First-principles data

rhombohedral Y2DySi6 (R-3m) by PET-OMat-S (machine-learned potential) (remark: without LO-TO splitting) → top optical phonon 398 cm⁻¹
tetragonal Bi3S3O2 (I4/mmm), ε = +3% along [100], all other strain components zero by r²SCAN+D3(BJ) (remark: without LO-TO splitting) → top optical phonon 520 cm⁻¹
rhombohedral HfMgF6 (R-3) by PBEsol (remark: without LO-TO splitting) → top optical phonon 655 cm⁻¹
tetragonal PbZrO4 (I41md) by HSE06 (remark: without LO-TO splitting) → top optical phonon 743 cm⁻¹